Formula  Space group  Case  Method  Result  experiment
MoTaCN  Pmm2  -  LDA  density of electronic states g(E) within roughly 0.2 eV on either side of the Fermi level 0.115 states/eV per atom  -
PtNi7  Fm-3m  -  LDA (VWN)  density of electronic states g(E) within roughly 0.2 eV on either side of the Fermi level 1.685 states/eV per atom; spin polarisation in the vicinity of the Fermi level -74.16 %; maximum spin magnetic moment on a single atom 0.772 Bohr magnetons  -
SnGa₂Sr₃Ge  Imm2  -  HSE06  density of electronic states g(E) within roughly 0.2 eV on either side of the Fermi level 0.245 states/eV per atom; Hill-averaged shear modulus GH 30.72 GPa; Hill-averaged Young's modulus 73.60 GPa; Poisson's ratio (Voigt–Reuss–Hill average) 0.198; polycrystalline longitudinal sound velocity 4.131 km/s; transverse wave speed cT in a polycrystalline solid 2.535 km/s  -
PbZnAg₂Te₄  I4̄2m  -  HSE06  density of electronic states g(E) within roughly 0.2 eV on either side of the Fermi level 0.086 states/eV per atom  -
RhRuMnHf  F4̄3m  -  mBEEF  density of electronic states g(E) within roughly 0.2 eV on either side of the Fermi level 0.710 states/eV per atom; average Fermi velocity 3.217 10⁵ m/s; spin polarisation in the vicinity of the Fermi level 66.53 %; maximum spin magnetic moment on a single atom 3.987 Bohr magnetons  -
GaAg₅Ca  I4̄m2  -  LAK  density of electronic states g(E) within roughly 0.2 eV on either side of the Fermi level 0.379 states/eV per atom  -
rutile RuO₂  -  +3.38% shear strain between [100] and [001]  PBEsol  density of electronic states g(E) within roughly 0.2 eV on either side of the Fermi level 0.584 states/eV per atom; directionally averaged bare plasma frequency 3.676 eV; ρ × λ (directional average) 11.55 10⁻¹⁶ Ω m²; E_strain 4.214 meV atom⁻¹; shear stress τ 3.901 GPa  unstrained RuO2 (P42/mnm): plasma energy = 5.22 eV (Drude term of Drude-Lorentz fit, bulk)
MoZrS₄  Pm  -  HSE06+D3(BJ)  density of electronic states g(E) within roughly 0.2 eV on either side of the Fermi level 0.184 states/eV per atom  -
MoPAs  Cmc21  -2.25% biaxial strain in the (001) plane, other dimensions held  LAK  density of electronic states g(E) within roughly 0.2 eV on either side of the Fermi level 0.137 states/eV per atom  -
Zn₂CaP  Cm  on the lattice of CaAu2P  rev-vdW-DF2  density of electronic states g(E) within roughly 0.2 eV on either side of the Fermi level 0.409 states/eV per atom; average Fermi velocity 5.065 10⁵ m/s  -
W₃TiTa₂  Cmmm  -  SOGGA11  density of electronic states g(E) within roughly 0.2 eV on either side of the Fermi level 1.096 states/eV per atom  -
YPtSn  P63mc  -  r2SCAN+SOC  density of electronic states g(E) within roughly 0.2 eV on either side of the Fermi level 0.575 states/eV per atom  -
PtBa₂  R3̄m  -  HSEsol  density of electronic states g(E) within roughly 0.2 eV on either side of the Fermi level 0.431 states/eV per atom; average Fermi velocity 4.778 10⁵ m/s  -
In₂GaAs₂Sb  P3m1  -  r2SCAN  density of electronic states g(E) within roughly 0.2 eV on either side of the Fermi level 0.056 states/eV per atom  -
LaNi3Cu2  P6/mmm  -2.4% biaxial strain in the (0001) plane  r2SCAN+SOC  density of electronic states g(E) within roughly 0.2 eV on either side of the Fermi level 0.554 states/eV per atom; E_strain 14.22 meV atom⁻¹; mean in-plane normal stress in the tension-positive convention -6.785 GPa  -
MoNb  Amm2  -  WC  density of electronic states g(E) within roughly 0.2 eV on either side of the Fermi level 0.657 states/eV per atom  -